Hf$_2$TiN$_2$ (hafnium titanium nitride) (R$\bar{3}$m), under +2.25% shear between [0001] and [1$\bar{1}$00]
functional: PET-OMAD-S (machine-learned potential)
remark: without LO-TO splitting
ω$_{max}$(Γ): 571 cm⁻¹

Heusler GaMnCo$_2$ (Fm$\bar{3}$m), (111) biaxial strain, ε = -1%
functional: DFT-HSE06
remark: doubtful
strain energy E$_s$: 2.267 meV atom⁻¹
average in-plane stress (tensile positive): -2.716 GPa

Zn5NiV4O16 (C2/m)
functional: DFT-HSE06
theoretical band-gap energy: 4.41 eV

Ta-W-Li compound Ta$_3$W$_3$Li$_4$ (Amm2)
functional: DFT-HSE06
N(E) within ~0.4 eV of E$_F$: 0.602 states/eV per atom
frequency of the highest optical mode at Γ in the computed cell: 408.1 cm⁻¹